With r²SCAN, we obtain for ZrPt₆Cd [P4/mmm] a Zr-4d N(E_F) per eV per Zr atom of 0.21, a Pt-5d N(E_F) per eV per Pt atom of 0.82 and a Cd-4d N(E_F) per eV per Cd atom of 0.014.
With r²SCAN, we obtain for SrAg₂Al₅ [Immm] a Sr-4d N(E_F) per eV per Sr atom of 0.25, an Ag-4d N(E_F) per eV per Ag atom of 0.047 and an Al-3p N(E_F) per eV per Al atom of 0.25.
Calculations on Sr₃ScRu₂O₉ [P3̄m1] with r²SCAN yield a Sr-4d N(E_F) per eV per Sr atom of 0.020, a Sc-3d N(E_F) per eV per Sc atom of 0.051, a Ru-4d N(E_F) per eV per Ru atom of 0.75 and an O-2p N(E_F) per eV per O atom of 0.075.
With r²SCAN, we obtain for Ag₁₀In₃ [P6₃/m] an Ag-4d N(E_F) per eV per Ag atom of 0.050, an In-5s N(E_F) per eV per In atom of 0.11 and an In-5p N(E_F) per eV per In atom of 0.57.